Calculated properties

Task: estimate the r2SCAN meta-GGA result for ZrMnAs [F-43m].
Answer: crystal density 6.71 g cm⁻³, energy relative to competing phases 554 meV/atom, cohesive energy per atom 4.26 eV per atom and electronic density of states at the Fermi level N(E_F) 0.86 per eV per atom